O_N-V_Ga in gallium(III) nitride (charge 0, spin 1, about Cs symmetry, nucleus: Ga with 4 N at 1.93 to 1.94 Å, 1.93 Å from the atom with the most spin, mean of 2 alike) was studied in DD-PBE0 on HSE06 geometries (remark: the ground state is unsure), where its C_Q(⁶⁹Ga) equals 7.82 MHz and its N↑ − N↓ in the atom's Voronoi cell equals -0.001 electrons. Within DFT-HSE06, N_O-V_O in monoclinic IGZO (space group P2/m) (Ga and Zn ordered in rows, charge 0, spin 1/2, on the O site with 2 Ga and 2 Zn at a mean 1.99 Å and the O site with 2 Ga and 2 Zn at a mean 2.03 Å, about C1 symmetry, nucleus: Ga with 4 O at 1.90 to 2.07 Å, with the most spin) (remark: this charge is never the stable one) is found to have a C_Q(⁶⁹Ga) of 26.5 MHz, a η_Q of 0.04, a N↑ − N↓ in the atom's Voronoi cell of 0.313 electrons, a s-projected spin magnetization within the atom's PAW sphere of 0.079 electrons, a l = 1 component of the spin population in the atom's PAW sphere of 0.073 electrons and a N_d↑ − N_d↓ in the atom's PAW sphere of 0.011 electrons. An As_O center in beta-gallium(III) oxide (space group C2/m) (charge 0, spin 1/2, on the O site with 3 Ga at a mean 1.91 Å, about Cs symmetry, nucleus: Ga with 4 O at 1.84 to 1.87 Å, 3.02 Å from the atom with the most spin, mean of 2 alike) was studied in DFT-HSE06 (remark: this charge is never the stable one), where its C_Q(⁶⁹Ga) equals 18.8 MHz, its η_Q equals 0.40, its N↑ − N↓ in the atom's Voronoi cell equals 0.014 electrons, its s-projected spin magnetization within the atom's PAW sphere equals -0.002 electrons, its l = 1 component of the spin population in the atom's PAW sphere equals -0.002 electrons and its N_d↑ − N_d↓ in the atom's PAW sphere equals 0.003 electrons.